Calculated properties

* cubic GaN (100) slab model (rock salt, Fm-3m, 12 cation layers, no substrate), bare: r2SCAN+rVV10 (remark: not checked against measurements) surface stress fxx (x along the 2.98 Å cell edge, tensile > 0) 4.07 N/m, surface stress component perpendicular to the 2.98 Å axis (positive in tension) 4.06 N/m, shear surface stress abs(f12) (axis 1 along the 2.98 Å lattice vector) 0.00 N/m